Simulation summary

According to r²SCAN+rVV10//rev-vdW-DF2, Hf(NH2)Cp2Cl adsorbed on Hf/N-terminated HfN(100) (remark: the same calculation in rev-vdW-DF2 missed its lab check) has a ΔE_form, energy zero set by solid Hf and CH4, HCl, NH3 and H2 gases of 5.30 eV.
At the optB88-vdW//rev-vdW-DF2 level, atomic hydrogen adsorbed on molybdenum (321) with (CH3)3CN preadsorbed at 3.0 per nm² (1.67 nm² cell) (remark: the same calculation in rev-vdW-DF2 missed its lab check on clean surfaces; the layer has a lower arrangement that the search missed; the search may have missed a lower arrangement of the layer) shows a formation energy w.r.t. H2 gas of -0.84 eV.